crystal, space group, case, functional, remark, result, expt.
alpha-PbO2, Pbcn, -, LAK, doubtful: it includes the strain energy of another functional's geometry, energy of formation -1.0 eV per atom, "formation enthalpy -63.2 kcal/mol (α, 298 K)"
SrMg5Te6, C2/m, -, r2SCAN, -, mean electron mass 0.30 electron masses, -
Na2LaScTe4, P2/m, -, PBEsol, -, hole mass (harmonic mean over directions) 0.368 m_e; shear modulus (Hill average) 17.96 GPa; Young's modulus (Hill average) 45.30 GPa; highest zone-centre vibration of the computed cell 209.8 cm⁻¹; Poisson's ratio (Hill average) 0.261; longitudinal speed of sound in a polycrystal 3.342 km/s, -
chalcopyrite ZnSnAs2, I-42d, under uniaxial strain of -0.8% in the [001] direction, PET-OMat-S+D3(BJ) (machine-learned potential), -, lowest optical phonon at the zone centre (negative if imaginary) 51.24 cm⁻¹, -